First-principles data

RbLuTe$_{2}$ (R$\bar{3}$m) was studied in DFT (PBE), where its volume equals 37 Å^3/atom.